Computed values

According to r2SCAN+rVV10, a single Mg adatom on θ-TaN(0001), with a full layer of NH in the places of the next N (remark: this method missed its lab check on barriers; the program warned about an electronic state; the slab's magnetism may be an artefact; an idealized termination) has a ΔE_hop, easy direction of 0.692 eV.
According to HSE06-D3(BJ)//r2SCAN+rVV10, the reaction O-H* + ZrCp(NMe2)3 → O-Zr(NMe2)3* + CpH (first ligand exchange) on hydroxylated α-cristobalite SiO2(101) (single silanols, 4.9 OH/nm²) (simulation cell of area 1.63 nm²) (remark: not checked against measurements; includes a rearrangement after desorption; other bonds change too) has a volatile by-product desorption energy of -0.51 eV.
At the DFT-HSE06 level, an O vacancy with added 2 H near the interface of orthorhombic Hf0.5Zr0.5O2(100) on amorphous SiO2 (3.0 Å into the orthorhombic Hf0.5Zr0.5O2 from interface 1) (remark: one site in one model; the passivant doesn't stay bonded at the defect; its depth differs with its charge; this method missed its lab check) shows a one third of the trace of the 177Hf hyperfine tensor A, atom with the most spin, charge state +3 of 95.1 MHz.
At the r2SCAN on r2SCAN+rVV10 geometries level, a free-standing (-111) film of 6 cation layers cut from monoclinic (P21/c) ZrO2 (bare, doped with 1 Mg for Zr and 1 O vacancy per 44 Å² cell, dopants in the outermost cation layer) (remark: not checked against measurements) shows a Mg incorporation energy from rock salt MgO with monoclinic ZrO2 formed of 0.366 eV per Mg and a doping-induced change in the vacuum level difference (dopant-side surface minus opposite surface) of -0.24 eV.
At the r2SCAN+rVV10 level, the etch step (*Si)2(*SiH)Si• + Cl2(g) → (*Si)2(*SiH)SiCl + Cl(g) (the dangling bond taking Cl from Cl2) on (2×1)-reconstructed Si(100) surface with each dimer atom capped by a single H (in-plane cell area of 1.18 nm²) (remark: this method missed its lab check on barriers; semilocal DFT tends to lower or remove radicals' barriers) shows a forward barrier from the adsorbed state of 0.11 eV.
At the r2SCAN+rVV10 level, tris(silyl)amine on bare In0.5Ga0.5As(110) (undissociated, 0.69 molecules/nm²) (remark: the alloy is an ordered stand-in) shows a net Bader charge of the adsorbate of 0.01 e and a vacuum energy level shift on adsorption of -0.41 eV.
According to r2SCAN on HSE06 geometries, silver in an interstitial position (Ag(i)) in monoclinic hafnia (charge +2, spin 1/2, about Ci symmetry, nucleus: Hf with 7 O at 2.02 to 2.31 Å, 3.31 Å from the atom with the most spin, mean of 2 alike) has an integrated spin magnetization in the atom's Voronoi volume of -0.001 electrons.
At the optB88-vdW//rev-vdW-DF2 level, the reaction Mo(acac)3* → Mo(acac)2* + acac* on Mo(110) precovered with 3.4 C2H5 per nm² (1.75 nm² cell, acac: acetylacetonate) (remark: the same calculation in rev-vdW-DF2 missed its lab check on clean surfaces' barriers; it binds differently on the clean surface) shows a difference in gas-referenced transition-state energy between the covered and clean surfaces (covered − clean) of 1.74 eV.
According to transition-state theory on r2SCAN+rVV10, the reaction In-O + NH3 → In-NH2 + H-O of one molecule with one In-O bond in vitreous In2O3 (one scissile bond of 2.21 Å picked for a low-energy TS, attacked In centre bearing 5 O, departing O bearing 4 In at 86°, 94° and 146° to the scissile bond) (remark: not checked against measurements; a learned potential made the glass; other bonds change too; no tunnelling or back reaction) has a log₁₀ A (pre-exponential factor A in s⁻¹, with zero-point correction, 25 °C) of 13.7, a log₁₀ A (pre-exponential factor A in s⁻¹, with zero-point correction, 400 °C) of 13.5 and a log₁₀ A (pre-exponential factor A in s⁻¹, with zero-point correction, 900 °C) of 13.5.
At the rev-vdW-DF2//r2SCAN+rVV10 level, the reaction SiH2Cl2(g) → SiHCl2* + H* (dissociative adsorption; SiHCl2 goes to the Sn atom and H to the Ge atom) at the two atoms of one dimer (bare Ge and bare Sn) on otherwise H-covered Ge(001)-2×1 (2.56 nm² cell) (remark: not checked against measurements) shows a reactant adsorption energy (negative if bound) of -0.41 eV and an energy of reaction from isolated reactants to product, at the best site identified of -1.11 eV.
At the DFT-r2SCAN level, Al on Mg's site next to B on Mg's site in MgO (Fm-3m) (charge +2, Cs symmetry, atom: the defect's B, with 3 O and 3 Mg as neighbours) shows an on-site IFC along the stiffest principal axis (rest of the lattice fixed) of 41.9 eV/Å², a self-force constant along the middle principal axis with the rest of the lattice frozen of 41.1 eV/Å² and an on-site force constant along the softest direction (all other atoms fixed) of 17.1 eV/Å².
At the LAK on r2SCAN geometries level, an O atom (bonded to 2 In and 2 Ga; 3.72 Å from the defect) at an O vacancy holding two H (charge +2; as one H on metal and a hydroxyl; the missing O was bonded to 4 In; nearest metals In at 2.1 Å, In at 2.3 Å, In at 2.3 Å, In at 2.6 Å and Ga at 3.5 Å) in amorphous InGaZnO_x (In/Ga/Zn molar ratio 3/1/2) (remark: such values missed their lab check; a learned potential made the glass) shows a ¹⁷O quadrupolar coupling constant C_Q of 3.35 MHz.